{"compound": "ScAl3N4", "space_group": "P-43m", "method": "MACE-MPA-0 (machine-learned potential)", "energy relative to the composition-weighted average of AlN and ScN in their F-43m forms [meV atom⁻¹]": 84.49}
{"compound": "ordered FeS0.5Se0.5", "space_group": "P4mm, #99", "system": "isolated sheet, 3 layers thick", "method": "DFT (LDA)", "remark": "doubtful", "density of states within about 0.2 eV of the Fermi energy [states/eV per atom]": 0.628}
{"compound": "WGeSi", "space_group": "I4mm, #107", "system": "In_Ge defect, 1-in-9 replacement", "method": "vdW-DF-C09", "density of states within about 0.4 eV of the Fermi energy [states/eV per atom]": 0.217}
{"compound": "ordered In0.5Ga0.5Te (11-20) surface", "space_group": "R-3m, #166", "system": "4.2-Å-thick slab", "method": "PW91", "CBM depth below vacuum [eV]": 4.6}
{"compound": "intermetallic Ag2CuSn (100) surface", "space_group": "Pmn21, #31", "system": "4.6-Å-thick slab", "method": "DFT (r2SCAN)", "electron work function [eV]": 4.4}
{"compound": "YScP2O8", "space_group": "I-4m2", "method": "SevenNet-0 (machine-learned potential)", "average volume per atom [Å³ per atom]": 12}
{"compound": "TiSi2", "system": "(001) film, about 9 Å thick, with Hf for the outermost Ti", "method": "SCAN", "density of states within about 0.2 eV of the Fermi energy [states/eV per atom]": 0.541}
{"compound": "Bi5SbTe9", "space_group": "Cm", "system": "sheet, 2 layers", "method": "DFT (LDA)", "VBM depth below vacuum [eV]": 5.2}
{"compound": "SnPbSSe (11-20) surface", "space_group": "R3m, #160", "system": "4.2-Å-thick slab", "method": "DFT (r2SCAN)", "calculated Eg [eV]": 1.6}
{"compound": "Pb2Sb3AsO12", "space_group": "P312, #149", "method": "DFT (LDA)", "electron band mass [m_e]": 0.39}
{"compound": "wurtzite CdSe", "space_group": "P63mc", "method": "PBE+D4", "calculated Eg [eV]": 0.6, "lab value": "band gap = 1.75 eV (n-type)"}
{"compound": "NaBiS2 (sodium bismuth sulfide)", "space_group": "Fdd2, #43", "system": "(100) surface plane, 9.9-Å-thick slab", "method": "DFT (PBEsol)", "VBM depth below vacuum [eV]": 4.8}
{"compound": "BaS (barium sulfide)", "system": "film, in (110) orientation,, around 11 angstroms thick, outermost barium swapped out for lead", "method": "DFT (PBE)", "CBM depth below vacuum [eV]": 4.6}
{"compound": "NbVO5 (niobium vanadium oxide)", "space_group": "Cm, #8", "system": "(010) surface plane, 7.4-Å-thick slab", "method": "DFT (LDA)", "CBM depth below vacuum [eV]": 5.4}
{"compound": "intermetallic PtCu5", "space_group": "P-3m1, #164", "method": "PET-OMat-S (machine-learned potential)", "ΔHf [eV per atom]": 0.0}
{"compound": "GaP (gallium phosphide)", "system": "film, in (110) orientation,, ~10 Å thick", "method": "PBE+D4", "CBM depth below vacuum [eV]": 4.4}
{"compound": "ThGeO4", "space_group": "I41/amd", "system": "Ta substituting for Th, 1 in 6", "method": "DFT (PBEsol)", "M_tot per cell [μ_B]": 0.926}
{"compound": "Mg2ZnO3 (magnesium zinc oxide)", "space_group": "P-3m1, #164", "system": "N_O defect (next to 3 Mg and 3 Zn), biaxial ε∥ = +3% in (0001) ({111} in cubic indices), 1/12 substitution", "method": "DFT (PBE)", "M_tot per cell [μ_B]": 0.999, "highest spin moment of any atom [μ_B]": 0.371}
{"compound": "Pb3S2Se", "space_group": "Immm, #71", "system": "Pb_Se (q = 0) defect, 30-atom cell, chemical potentials of the pure elements", "method": "PW91", "remark": "doubtful: it includes the strain energy of another functional's geometry", "defect formation enthalpy ΔHf [eV]": 3.1}
{"compound": "ordered Zn0.25Cd0.75S", "space_group": "P-43m, #215", "system": "Se_S defect, 1-in-16 replacement", "method": "DFT (PBE)", "a-axis length [Å]": 5.825, "mean distance between the dopant and its 4 nearest neighbours [Å]": 2.612, "atomic volume change ΔΩ/Ω0 [%]": 0.878}
{"compound": "ordered ZnSe0.5Te0.5", "space_group": "R3m, #160", "system": "Te_Se (q = 0) defect, calculated in a cell of 28 atoms", "method": "DFT (PBEsol)", "calculated max. energy gap near EF [eV]": 0.664, "calculated HOMO-LUMO energy gap ΔEHL [eV]": 0.664, "lab value": "undoped ZnSe0.5Te0.5 (alloy, F-43m): band gap = 2.3 eV"}
{"compound": "ordered Sn0.5Si0.5O2 (100) surface", "space_group": "Pmn21, #31", "system": "5.9-Å-thick slab", "method": "HSE06@PBE", "calculated Eg [eV]": 3.1}
{"compound": "PtNi3Si4 (platinum nickel silicide)", "space_group": "Pmc21, #26", "method": "DFT (PBE)", "a-axis length [Å]": 3.390, "unit cell dimension b [Å]": 11.50, "c-axis length [Å]": 5.332}
{"compound": "ThSbSe", "space_group": "P4/nmm", "system": "neutral Sb vacancy, 24-atom cell", "method": "DFT (PBEsol)", "density of states within about 0.4 eV of the Fermi energy [states/eV per atom]": 0.581}
{"compound": "InBPAs", "space_group": "P3m1, #156", "method": "DFT (PBEsol)", "average volume per atom [Å³ per atom]": 19}
{"compound": "C", "system": "B_C defect in a sheet, 3.12% B substitution", "method": "DFT (PBEsol)", "remark": "doubtful", "electron work function [eV]": 5.0}
{"compound": "MoRuP (molybdenum ruthenium phosphide)", "space_group": "P-62m, #189", "system": "(10-10) surface plane, 5.2-Å-thick slab", "method": "PET-OMat-S (machine-learned potential)", "specific surface energy [J/m^2]": 2.4}
{"compound": "intermetallic Au3Cu (111) surface", "space_group": "Pm-3m, #221", "system": "4.6-Å-thick slab", "method": "PET-OMat-S (machine-learned potential)", "specific surface energy [J/m^2]": 0.8}
{"compound": "ZrHf2CN2", "space_group": "Pm, #6", "method": "PET-OMat-S (machine-learned potential)", "Hill shear modulus [GPa]": 156.2, "aggregate Young's modulus Y (VRH) [GPa]": 384.9, "highest Γ-point phonon frequency of the simulation cell [cm⁻¹]": 616.2, "energy relative to the composition-weighted average of Hf2ZrN3 and Hf2ZrC3 in their P2/m forms [meV atom⁻¹]": -41.14, "Poisson's ratio (Hill)": 0.233, "polycrystalline longitudinal elastic wave velocity vl [km/s]": 6.341}
{"compound": "SnO", "space_group": "Pmn21", "system": "sheet, 3 layers", "method": "rev-vdW-DF2", "⟨dNN⟩ [Å]": 2.148, "thickness excluding van der Waals radii [Å]": 14.49, "mean layer spacing [Å]": 5.903}
{"compound": "Ti2NbVSi8 (titanium niobium vanadium silicide)", "space_group": "Pmm2, #25", "system": "Ge_Si defect (site 1 of 8), 6.25% Ge substitution", "method": "DFT (r2SCAN)", "density of states within about 0.4 eV of the Fermi energy [states/eV per atom]": 0.396}
{"compound": "Pt3Se4Te2", "space_group": "P-3m1, #164", "system": "V_Pt (q = 0) defect (next to 3 Se and 3 Te), calculated in a cell of 36 atoms", "method": "vdW-DF2", "density of states within about 0.4 eV of the Fermi energy [states/eV per atom]": 0.363}